Computed values

gaseous YFCl2, name: dichlorofluoroyttrium
functional: ωB97M-V//ωB97X-D3(BJ)
remark: not checked against measurements
vertical ionization energy: 11.61 eV
adiabatic ionization energy: 10.51 eV
vertical electron affinity: 1.11 eV
adiabatic electron affinity: 1.26 eV
anion vertical detachment energy: 1.46 eV

two-atom system of uncharged Si and Ni in free space, head-on approach along the lowest potential curve found, at the stated c.m. energy
functional: scalar-relativistic CCSD(T)
remark: not checked against measurements; less sure, as one determinant describes the pair poorly
distance of closest approach (at 100 eV): 0.874 Å